Simulation summary

Ti2ZnGa3 (P2/m) by DFT (r2SCAN) => density of electronic states g(E) within roughly 0.4 eV on either side of the Fermi level 0.404 states/eV per atom
CoPt2Cu4 (Immm, orthorhombic), (010)-oriented surface, 5.4 Å thick film by DFT (r2SCAN) => γ_surf 1.9 J m-2
CdSn7O8 (P4mm, tetragonal), Sb dopant on a Sn site (SbSn) (site 1 of 7), 1 out of 14 by rVV10 => substitution energy 1.1 eV
Pt8Sn (I4/mmm, tetragonal), (110)-oriented surface, 11.8 Å thick film by DFT (r2SCAN) => density of electronic states g(E) within roughly 0.2 eV on either side of the Fermi level 1.050 states/eV per atom
Sr4SbBr5 (C2/m, monoclinic), (100)-oriented surface, 9.2 Å thick film by hybrid DFT (HSE06) => ionisation energy 4.0 eV
Sc8PTe3S3 (R-3m, rhombohedral), neutral N interstitial (N(i)), 30-site supercell by OFR2 => density of electronic states g(E) within roughly 0.4 eV on either side of the Fermi level 0.547 states/eV per atom
In3Al4As4Sb3 (P1, triclinic), neutral Sb on the In site (SbIn) (next to 4 Sb), 42-site supercell by DFT (LDA) (remark: doubtful) => calculated occupied-unoccupied gap 0.000 eV
CdZn4Se3Te2 (C2, monoclinic) by hybrid DFT (HSE06) => calculated Eg 1.7 eV
TiNi5As (P4/mmm), neutral Ti vacancy, 28-atom cell, from the pure elements by hybrid DFT (HSE06) (remark: doubtful: it includes the strain energy of another functional's geometry) => formation energy 2.7 eV
Pd2AuZn (P4/mmm, tetragonal), neutral Au on the Zn site (AuZn), 32-site supercell by hybrid DFT (HSE06) => density of electronic states g(E) within roughly 0.4 eV on either side of the Fermi level 0.196 states/eV per atom
W2Mo2Ru10AgIr (Imm2, orthorhombic) by hybrid DFT (HSE06) => calculated Eg 0.0 eV
ordered ZnSe0.2Te0.8 (I-4m2, tetragonal), (100)-oriented surface, 8.5 Å thick film by HISS => calculated smallest direct gap 2.827 eV